Calculated properties

Calculations on CoMo6Nb2 [C2/m] with GGA-PBEsol yield an average nearest-neighbor distance at the 8-coordinate Co site of 2.703 Å.
Calculations on CoCu2Sn4 [C2/m] with r²SCAN yield an average nearest-neighbor distance at the 8-coordinate Co site of 2.614 Å.
With r²SCAN, we obtain for Co4MoNb [C2/m] an average nearest-neighbor distance at the 8-coordinate Co site of 2.578 Å.
With r²SCAN, we obtain for CoPd2Sn4 [C2/m] an average nearest-neighbor distance at the 8-coordinate Co site of 2.664 Å.